Computed values

Compound & System & Functional & Remark & Result \\
\hline
reaction between HF and Sc(OH)$_{2}$(NHScF$_{2}$(H$_{2}$O))(H$_{2}$O) in water yielding Sc(OH)$_{2}$(NH$_{2}$)(H$_{2}$O) and ScF$_{3}$(H$_{2}$O) & 1 M in pure H2O, no dissociation, no explicit solvent waters & r2SCAN-D4/SMD//B3LYP-D4 & checked against only a few measurements; the continuum hydrates HF too weakly & change in Gibbs energy on reaction at 25 °C -113.3 kJ/mol \\
solution-phase reaction H$_{2}$O + SiF$_{3}$(CH$_{2}$OH) → CH$_{3}$OH + SiF$_{3}$(OH) (solvent: water) & 1 M in pure H2O, no dissociation, no explicit solvent waters & ωB97M-V/SMD//B3LYP-D4 & checked against only a few measurements & change in Gibbs energy on reaction at 25 °C -110.1 kJ/mol; electronic reaction energy ΔE -100.0 kJ/mol \\
solution-phase reaction SiH$_{2}$(NH$_{2}$)$_{2}$ + H$_{2}$O$_{2}$ → SiH(OH)(NH$_{2}$)$_{2}$ + H$_{2}$O (solvent: water) & 1 M in pure H2O, no dissociation, no explicit solvent waters & LC-ωPBE-D3(BJ)/SMD//B3LYP-D4 & checked against only a few measurements & change in Gibbs energy on reaction at 25 °C -446.9 kJ/mol \\
the aqueous reaction H2O + SiH2(OH)2 → SiH(OH)3 + H2 & undissociated molecules at 1 mol/L in pure water, no explicit solvent & PBE0-D3(BJ)/SMD//B3LYP-D4 & checked against only a few measurements & change in Gibbs energy on reaction at 25 °C -84.3 kJ/mol \\
solution-phase reaction HOCl + GeH(GeH$_{3}$)$_{3}$ → HCl + GeH(GeH$_{3}$)$_{2}$(OGeH$_{3}$) (solvent: water) & 1 M in pure H2O, no dissociation, no explicit solvent waters & LC-ωPBE-D3(BJ)/SMD//B3LYP-D4 & checked against only a few measurements & change in Gibbs energy on reaction at 25 °C -252.5 kJ/mol \\
solution-phase reaction HOCl + Ge(OH)(GeH$_{3}$)$_{3}$ → HCl + Ge(OH)(GeH$_{3}$)$_{2}$(OGeH$_{3}$) (solvent: water) & 1 M in pure H2O, no dissociation, no explicit solvent waters & ωB97M-V/C-PCM//B3LYP-D4 & checked against only a few measurements & change in Gibbs energy on reaction at 25 °C -276.4 kJ/mol \\
solution-phase reaction S(O)$_{2}$(OH)(OOH) + Ge(GeH$_{3}$)$_{4}$ → H$_{2}$SO$_{4}$ + Ge(GeH$_{3}$)$_{3}$(OGeH$_{3}$) (solvent: water) & 1 M in pure H2O, no dissociation, no explicit solvent waters & ωB97M-V/SMD//B3LYP-D4 & checked against only a few measurements & change in Gibbs energy on reaction at 25 °C -351.1 kJ/mol; electronic reaction energy ΔE -352.1 kJ/mol \\
solution-phase reaction H$_{2}$O$_{2}$ + Hf(OH)$_{3}$(NH$_{2}$) → NH$_{3}$ + Hf(OH)$_{3}$(OOH) (solvent: water) & 1 M in pure H2O, no dissociation, no explicit solvent waters & LC-ωPBE-D3(BJ)/SMD//B3LYP-D4 & checked against only a few measurements & change in Gibbs energy on reaction at 25 °C -69.3 kJ/mol \\